1. NbO₂ in Cmcm: PBEsol+DMFT largest lasting moment of a d shell in the paramagnet 0.320 μB, largest instantaneous moment of a d shell 1.522 μB, mass enhancement of the quasiparticles 1.282
2. ScNbAs in P4/nmm, molybdenum-on-niobium substitution, 1 out of 8: hybrid DFT (HSE06) density of states within about 0.4 eV of the Fermi level 0.408 states/eV per atom
3. HfZrGa2 in I-4m2: MACE-MPA-0 (machine-learned potential) (remark: without LO-TO splitting) highest zone-center phonon 206 cm-1
4. PdGeBi in C2/m: MACE-MPA-0 (machine-learned potential) formation energy -0.22 eV/atom
5. Pt₄BiSb₃Se₄ in Cm: DFT (PBEsol) calculated band gap 0.00 eV
6. CsMnCl₃ in Pm3̄m, neutral hydrogen interstitial, 30-atom host supercell: r2SCAN+rVV10 net spin moment of the cell 1 μB, largest spin moment on one atom 4.514 μB
7. VNi₁₂Sb₃ in P4/mmm, aluminum-on-nickel substitution (site 5 of 5), 4.17% Al-doped: DFT (PBEsol) density of states within about 0.4 eV of the Fermi level 0.838 states/eV per atom
8. Ta₂Ni₃ (110) surface in P4/nmm, 6.6 Å thick: r2SCAN+rVV10 surface energy 2.71 J/m2
9. Ca2GaGeAs in P21/m: DFT (PBEsol) formation energy -0.70 eV/atom
10. La₃Mn₂Sb₃O₁₄ in R3̄m, gallium-on-manganese substitution (8-fold site), 1 out of 4: r2SCAN+rVV10 net spin moment of the cell 15.93 μB, largest spin moment on one atom 4.392 μB
11. V₂Rh₃ in Immm: MACE-MPA-0 (machine-learned potential) volume 13.8 Å³/atom
12. TaW₆Al in P4/mmm, zinc-on-aluminum substitution, 1 out of 4: hybrid DFT (HSE06) (remark: doubtful: it includes the strain energy of another functional's geometry) substitution energy 1.11 eV